Computed values

C on In's site in zinc-blende InAs in F-43m (charge +1) was studied in PBEsol (remark: from a small supercell, whose images affect the defect strongly), where its radial distance R of the 4 nearest As atoms from C equals 2.11 Å. C$_{Al}$ in zinc-blende AlAs (net charge +1 e) was studied in HSE06, where its radial distance R of the 4 nearest As atoms from C equals 2.11 Å and its spring constant along the C–As axis for each of the 4 nearest As atoms equals 4.8 eV/Å². C$_{B}$ in cubic BAs in F-43m, no. 216 (net charge +1 e) was studied in HSE06, where its radial distance R of the 4 nearest As atoms from C equals 2.04 Å and its spring constant along the C–As axis for each of the 4 nearest As atoms equals 7.0 eV/Å². Within PBEsol, C$_{Ga}$ in zinc-blende GaAs (net charge -1 e) (remark: from a small supercell, whose images affect the defect strongly) is found to have a radial distance R of the 4 nearest As atoms from C of 2.14 Å.